First-principles data

r2SCAN+rVV10 run on triclinic Bi3S5 (space group #2) finished: net magnetic moment μ = 0.00 Bohr magnetons per atom
DFT-r2SCAN run on trigonal GaZnMn6Nb4 (space group #164) finished: net magnetic moment μ = 0.00 Bohr magnetons per atom
DFT-r2SCAN run on trigonal Mo6AlNiMg3N12 (space group #149) (remark: the magnetic order is undecided) finished: net magnetic moment μ = 0.09 Bohr magnetons per atom
r2SCAN+U run on monoclinic Ti2BaO4 (space group #11) finished: net magnetic moment μ = 0.00 Bohr magnetons per atom
r2SCAN+U run on orthorhombic SrFeO4B (space group #62) finished: net magnetic moment μ = 0.00 Bohr magnetons per atom
r2SCAN+U run on monoclinic Ga3Fe5O12 (space group #8) (remark: the magnetic order is undecided) finished: net magnetic moment μ = 0.00 Bohr magnetons per atom
r2SCAN+rVV10 run on SbB2O2F5 (space group P1) finished: net magnetic moment μ = 0.00 Bohr magnetons per atom
r2SCAN+rVV10 run on monoclinic ZrPd2BiS6 (space group #11) finished: net magnetic moment μ = 0.00 Bohr magnetons per atom